Simulation summary

FeGeOSe [Pca2_1, #29], nanosheet, 2 layers by r²SCAN+rVV10 (remark: not the ground state; doubtful: the cells may differ in a second way, such as a distortion that only some of them made, so their differences needn't come from the stated change) -> average nearest-neighbor distance ⟨d_NN⟩ 2.099 angstrom, distance between the outermost atomic planes 14.15 angstrom, mean interlayer distance 8.744 angstrom
RhAgRb2Cl6 (10-10) surface [P-3m1, #164], 12.0 Å film by r2SCAN -> average nearest-neighbor distance ⟨d_NN⟩ 2.592 angstrom, film thickness measured between the outermost atomic centers 9.945 angstrom, shortest interatomic distance 2.368 angstrom
AuPdCa2, (010)-oriented film, about 9 Å thick (on the ordered crystal's own axes), with Pt for the outermost Au by PBEsol -> average nearest-neighbor distance ⟨d_NN⟩ 2.817 angstrom, distance between the outermost atomic planes 6.603 angstrom, nearest-neighbour distance from a substitution site to the rest of the slab 2.736 angstrom
Sn3CdSe4 (10-10) surface [R-3m, #166], 4.8 Å film by r2SCAN -> average nearest-neighbor distance ⟨d_NN⟩ 2.679 angstrom, film thickness measured between the outermost atomic centers 6.186 angstrom, shortest interatomic distance 2.562 angstrom